Calculated properties

With GGA-PBE, we obtain for Sr₂ZrTiO₆ in I4/m (remark: doubtful: it includes the strain energy of another functional's geometry) a mixing energy relative to SrTiO₃ and SrZrO₃ in the I4/mcm structure of 7.956 meV per atom.